## NaAl2F7 in Imma, element: Na, temperature: 600, vacancies: 2
PET-MAD corrected by r²SCAN, by classical dynamics results
logarithm of the sodium ion conductivity (or its upper limit) at 600 K with 2% vacancies on the sodium sublattice: -2.75 log₁₀ of S/cm
Ea for Na diffusion (2% Na-site vacancies, DFT-corrected MLIP-MD): 0.31 eV